First-principles data

Rb2HgGeSe4(100) surface (I-4), 3.9 Å thin film; DFT (r2SCAN); electron affinity 3.6 eV
Ra2TeH2 (I4/mmm); DFT (PBEsol); lowest Γ-point phonon frequency excluding acoustic modes (imaginary reported as negative) 58.14 cm⁻¹; average ε_∞ 5.909; orientationally averaged refractive index in the long-wavelength limit 2.431
Na2AgCl3 (Immm); DFT (r2SCAN) (remark: doubtful); hole eff. mass (directional harmonic avg.) 1.472 mₑ
BeTl2GeTe4(001) surface (I-42m), 16.4 Å thin film; HSEsol; E_vac − E_VBM 5.1 eV
CuIn2Bi2 (C2/c); optB88-vdW; DOS within ~0.4 eV of E_F 0.408 states/eV per atom
Y8Si3Te3Se (R-3m), v(Si)^{0} defect, 30-atom supercell, referenced to the pure elements; SevenNet-0 (machine-learned potential); defect formation energy 2.5 eV
ScHfPt4In2 (P-6m2), neutral Hf vacancy, 32-atom cell; GAM; DOS within ~0.4 eV of E_F 0.550 states/eV per atom
Ag2AlAsS4 (P1), P(As) defect, site fraction 1/4; DFT (PBEsol) (remark: doubtful: the cells may differ in a second way, such as a distortion that only some of them made, so their differences needn't come from the stated change); ΔE_sub 0.1 eV
CdZnO2 (P3m1), In(Cd) defect (site 2 of 3), with 16.7% indium; WC; computed ε(lowest unoccupied) − ε(highest occupied) 0.000 eV
Cs2AuCuSe2 (C2/m); DFT (PBEsol) (remark: doubtful); hole eff. mass (directional harmonic avg.) 0.379 mₑ
BeCdSe2 (Pmn21); WC (remark: doubtful); hole eff. mass (directional harmonic avg.) 0.716 mₑ
Cu2ZnSiSe4 (Pmn21), Pb substituting for Cu, 1 in 8; r²SCAN+rVV10; computed maximum gap around the Fermi energy 0.892 eV; computed ε(lowest unoccupied) − ε(highest occupied) 0.000 eV [measured: undoped Cu2ZnSiSe4 (orthorhombic, wurtzite-derived, Pmn21): band gap = 2.2 eV]